Computed values

HSE06 on r2SCAN geometries run on a-InGaZnO₄, In atom (bonded to 5 O and 1 H; to 6 O without the defect; 2.35 Å from the defect) at an O vacancy holding one H (charge -1; as H on metal; the missing O was bonded to 3 In and 1 Ga; nearest metals Ga at 1.5 Å, Zn at 1.9 Å, Ga at 2.2 Å, Zn at 3.2 Å and Ga at 3.3 Å) (remark: such values missed their lab check, which had only other elements; a learned potential made the glass; metals trap two of the electrons, and in HSE06 such forms are almost never as stable as charge +1) finished: quadrupole coupling C_Q of ¹¹⁵In = -196 MHz